Calculated properties

Zr₂ZnAl (Pmmm, orthorhombic) was studied in DFT-PBEsol, where its DOS near EF (about ±0.2 eV) equals 0.700 states/eV per atom, its mean Fermi velocity ⟨vF⟩ equals 3.570 10⁵ m/s, its GH equals 44.61 GPa, its Hill-averaged Young's modulus equals 117.9 GPa, its direction-averaged Drude plasma frequency equals 4.156 eV and its direction-averaged ρλ equals 12.58 10⁻¹⁶ Ω m². WNbS₂Se₂ (R3m, rhombohedral) was studied in DFT-HSE06, where its calculated band gap equals 0.00 eV. Within HISS, Y₄Se₃S₃ (Pmc2₁, orthorhombic) (lattice fixed to that of La₄Se₃S₃) (remark: doubtful: a control may not isolate what it is meant to, or may not be quite as described) is found to have a calculated band gap of 2.28 eV. Sb₂SSeTe (P2₁/m, monoclinic) (+3% (010) biaxial strain) was studied in r²SCAN+D3(BJ) (remark: without LO-TO splitting), where its ω_max(Γ) equals 276 cm^-1. Within optB88-vdW, W₃Ir (Pm3̄n, cubic) is found to have an E_form of -0.03 eV atom⁻¹. Within PET-OMat-S (machine-learned potential), Au2In (Cmc21) (remark: doubtful: it relaxed to a cell whose proportions differ from the given one's by over 8%) is found to have a lowest optical phonon frequency at Γ (imaginary shown as negative) of 20.69 cm^-1. ZnAlPSe (R3m, rhombohedral) was studied in DFT-PBEsol, where its lowest optical phonon frequency at Γ (imaginary shown as negative) equals 75.90 cm^-1, its average high-frequency dielectric constant equals 7.781 and its static refractive index n(0) averaged over directions equals 2.789. Within DFT-r2SCAN, AgBiSTe (R3m, rhombohedral) (lattice fixed to that of NaBiSTe) is found to have a mean nearest-neighbor separation of 2.839 Å and an average distance from the Ag site to its 3 nearest neighbors of 2.627 Å. Within SevenNet-l3i5 (machine-learned potential), Ru₂CdAl₃ (Cmmm, orthorhombic) (remark: without LO-TO splitting) is found to have an ω_max(Γ) of 380 cm^-1. Hf₅VPd₄ (Cmmm, orthorhombic) was studied in MACE-MPA-0 (machine-learned potential) (remark: doubtful: the cell and its end members may not have kept one structure), where its mixing enthalpy with respect to I4/mmm V₃Pd₂ and I4/mmm Hf₃Pd₂ equals -2.249 meV/atom. zinc silicate phase II was studied in DFT-PBEsol, where its calculated Eg^dir equals 2.830 eV. Experiment gives Zn2SiO4 (willemite, R-3) a band gap of 5.4 eV. RbLiSnCl6 (P312) (at 3 GPa) was studied in DFT-r2SCAN, where its lowest optical phonon frequency at Γ (imaginary shown as negative) equals 34.23 cm^-1, its average high-frequency dielectric constant equals 2.803, its static refractive index n(0) averaged over directions equals 1.674 and its ne − no equals -0.057.